Simulation summary

At the r2SCAN+D3(BJ) level, wurtzite MgSe (11-20) (4.2 Å thin film) (remark: doubtful: it includes the strain energy of another functional's geometry) shows a surface energy per unit area of 0.6 J m-2.